Computed values

At the r2SCAN+rVV10 level, the etch step (*Ge)SiH3 + HCl(g) → *GeH + SiH3Cl(g) (HCl breaking the last Si-Ge back bond) on H-terminated Ge(111) (one H per surface Ge atom) (1.25 nm² cell) (remark: this method missed its lab check on barriers) shows a barrier height ΔE‡ above the adsorbed pre-reaction complex of 1.32 eV, a ΔETS vs. isolated reactants of 1.16 eV, a reverse barrier from the adsorbed products of 1.83 eV and an overall Ea (max. rise from any state to a later one, incl. desorption) of 1.32 eV.

At the rev-vdW-DF2//r2SCAN+rVV10 level, the etch step (*O)SiF3 + HCl(g) + H2O(g) → *OH + H2O(g) + SiClF3(g) (HCl breaking the last Si-O back bond, with H2O as the proton's relay; once the site has reacted with 2 HF) on α-cristobalite SiO2(101) with 4.9 single silanols per nm² (1.63 nm² cell) (remark: r2SCAN+rVV10 missed its lab check on barriers; a higher saddle may lie on the way; a proton is already shared or passed in the adsorbed state; the saddle covers only a later part of the step; the saddle may be that of another motion) shows a barrier height ΔE‡ above the adsorbed pre-reaction complex of 1.13 eV and an overall Ea (max. rise from any state to a later one, incl. desorption) of 1.57 eV.

According to r2SCAN+rVV10, the etch step (*Si)(*SiH)2Si• + XeF2(g) → (*Si)(*SiH)2SiF + XeF(g) (the dangling bond taking F from XeF2) on H-terminated Si(110) (one H per surface Si atom) (1.25 nm² cell) (remark: this method missed its lab check on barriers; a barrierless path may exist; semilocal DFT tends to lower or remove radicals' barriers) has a barrier height ΔE‡ above the adsorbed pre-reaction complex of 0.02 eV and a ΔETS vs. isolated reactants of -0.28 eV.